Within PET-OMat-S (machine-learned potential), gallium tin telluride (Ga2SnTe) (I-42d) is found to have a bulk modulus of 35 GPa.
strontium titanium oxide (SrTiO3) (P2_1/m) was studied in PBEsol, where its bulk modulus equals 79 GPa. Experimentally, SrTiO3 (Pm-3m) has a bulk modulus of 179 GPa.
Within MACE-MPA-0 (machine-learned potential), calcium aluminum indium oxide (Ca2AlIn3O8) (Pm) is found to have a bulk modulus of 114 GPa.
Within HSE06, copper molybdenum arsenide (Cu3MoAs2) (P-4m2) is found to have a bulk modulus of 129 GPa.
the Ir-Cd compound Ir7Cd (Fm-3m) was studied in PET-MAD-S 1.6 (machine-learned potential), where its bulk modulus equals 269 GPa.
Mg6Ir2Au (P-3m1) was studied in PET-OMAD-S (machine-learned potential), where its bulk modulus equals 81 GPa.
BaHfP2O8 (P-3m1) was studied in PBEsol, where its bulk modulus equals 71 GPa.
Y2Co2SiGe (Imma) was studied in HSE06, where its bulk modulus equals 96 GPa.
the Ti-Ir-Rh-Cd compound TiIrRhCd (F-43m) was studied in PBEsol, where its bulk modulus equals 214 GPa.
indium cadmium antimonide (InCdSb) (P6_3mc) was studied in HSE06, where its bulk modulus equals 37 GPa.
TiSi3C4 (Amm2) was studied in GFN1-xTB (tight binding), where its bulk modulus equals 183 GPa.
Within PBEsol, the Sc-Ni-Cu compound Sc4NiCu3 (P4/mmm) is found to have a bulk modulus of 103 GPa.
Within PET-OMat-S (machine-learned potential), the Hf-Ti-Mn-Au compound HfTiMnAu (P4mm) is found to have a bulk modulus of 148 GPa.
Within MACE-MPA-0 (machine-learned potential), the Ta-W compound TaW3 (P2/m) is found to have a bulk modulus of 336 GPa.
ordered AlAs0.2Sb0.8 (R3m) was studied in PET-MAD-S 1.6 (machine-learned potential), where its bulk modulus equals 54 GPa.
Within PET-OMat-S (machine-learned potential), the Y-Ni-In compound YNi4In (F-43m) is found to have a bulk modulus of 130 GPa.
copper zinc indium selenide (Cu2ZnIn2Se5) (Cm) was studied in PBEsol, where its bulk modulus equals 63 GPa.
the Ti-Fe-Co-In compound TiFeCoIn (F-43m) was studied in PBEsol, where its bulk modulus equals 190 GPa.
Within PET-OMAD-S (machine-learned potential), GaB2NAs2 (P3m1) is found to have a bulk modulus of 133 GPa.
Within PBEsol, the Zr-Ag-In compound ZrAgIn (F-43m) is found to have a bulk modulus of 103 GPa.
Sc4Sb3Se (Pm-3m) was studied in r2SCAN, where its bulk modulus equals 74 GPa.
Hf4AsC2S (P-6m2) was studied in MACE-MPA-0 (machine-learned potential), where its bulk modulus equals 172 GPa.
In3AlGaBAs6 (Cm) was studied in PBEsol, where its bulk modulus equals 66 GPa.
Hf5ZrGa2N2 (Amm2) was studied in PET-MAD-S 1.6 (machine-learned potential), where its bulk modulus equals 130 GPa.